Simulation summary

formula, space group, system, functional, remark, result
"tetragonal (P42/nmc) phase of Hf0.5Zr0.5O2 doped with Dy on 12.5% of cation sites, with 3.12% of the O sites vacant for charge compensation", -, "zero stress, one Hf14Zr14Dy4O62 special quasirandom structure (SQS)", r2SCAN+rVV10, "the tetragonal cell is distorted, and is tetragonal only on average; nearer to cubic than to tetragonal", effective coordination number around Dy 7.5; mean bond length around Dy 2.328 Å; effective coordination number around Hf 6.7; mean bond length around Hf 2.133 Å; effective coordination number around Zr 7.0; mean bond length around Zr 2.168 Å
a-InGaO (In:Ga = 1:1), -, "O atom (bonded to 1 In and 2 Ga; to 2 In and 2 Ga without the defect; 3.88 Å from the defect) at interstitial H (charge -1; as a hydroxyl; nearest metals Ga at 2.4 Å, Ga at 2.5 Å, Ga at 2.5 Å, Ga at 2.8 Å and In at 2.9 Å)", HSE06 on r2SCAN geometries, "such values missed their lab check; a learned potential made the glass; it may ionize in a larger cell; metals trap two of the electrons, and in HSE06 such forms are almost never as stable as charge +1; includes a lasting rearrangement of the glass", nuclear quadrupole coupling constant C_Q of ¹⁷O 4.53 MHz
a-InGaO (In:Ga = 1:5), -, metal atom (of those within 4 Å) whose 1s level changes most at interstitial H (charge +1), HSE06 ΔSCF on r2SCAN geometries, not checked against measurements; a learned potential made the glass; some sites include a lasting rearrangement of the glass, 1-standard-deviation spread of the Ga 2p XPS chemical shift over the 7 sites at which that atom is gallium 0.31 eV
Cu, Fm-3m, "Mg-O pair (Mg on Cu's site and interstitial O), 108-site supercell, 1.90 Å apart, sharing 4 host neighbours, O beside 5 Cu", PBEsol on rescaled r2SCAN geometries, not checked against measurements, binding energy (positive for attraction) 0.750 eV
gaseous ZrF(NMe2), -, name: (dimethylamido)fluorozirconium, B2GP-PLYP-D3(BJ)//ωB97X-D3(BJ), "the singlet is spin-contaminated, so the true gap may differ much; a ground state's spin is unsure", "singlet–triplet splitting ΔE_ST (singlet minus triplet, no ZPE) 0.04 eV"
bare ruthenium(0001), -, "reaction Hf(NEtMe)4 → C12H31HfN4* + H* (by C-H scission; Hf(NEtMe)4 = tetrakis(ethylmethylamido)hafnium) at a full inhibitor layer of butanethiol (bound by BuSH → C4H9S* + ½ H2; 5.7 per nm²), less one molecule per cell,, surface cell area 1.57 nm², p = 10 Pa", transition-state theory on optB88-vdW//r2SCAN+rVV10, not checked against measurements; with estimated vibrations, "Arrhenius E_a of the reaction from the adsorbed state at 250 °C 1.88 eV; log10 k_fwd (k_fwd in s⁻¹, adsorbed reactant) at 250 °C -8.4; decadic logarithm of the reverse reaction rate constant, k in s⁻¹, at 250 °C 8.5; log10 of the reactive sticking coefficient at 250 °C -20.2"
"unsaturated As bond with As, Ga and In back-bonds, one each, near the interface of Al2O3 on As-terminated In0.5Ga0.5As(001)", -, "1.4 Å into the In0.5Ga0.5As from interface 2, the lower As-terminated (001) face of In0.5Ga0.5As against Al2O3, total charge 0, reaction: among the atoms of As• + HF, a step that breaks As-H and forms As-H", HSE06 + transition-state theory with a kT/h prefactor, "one path at one site in one model; a more direct path may be much lower; the dangling bond's spin starts on another atom; more than one step, with one saddle converged; the products have a lower arrangement; not checked against measurements", zero-point-corrected log10 of the reverse reaction rate in s⁻¹ at 125 °C -13.2; zero-point-corrected log10 of the reverse reaction rate in s⁻¹ at 400 °C -2.3
magnesium–niobium neutral-atom pair in isolation, -, "lowest electronic state found, relative to the separated-atom limit", scalar-relativistic CCSD(T), not checked against measurements, interaction energy at a separation of 2.6 Å -0.390 eV